DFT results

Cu4GaTaO8 (I-4m2) by AM05 -> density of states within about 0.4 eV of the Fermi level 0.312 states/eV per atom, spin polarisation near the Fermi level -14.40 %, largest spin moment on one atom 0.525 μB
Ru2LaAs2 (I4/mmm), in the LaRu2Si2 lattice by PBE -> resistivity times mean free path, ρλ (along c) 10.36 10⁻¹⁶ Ω m²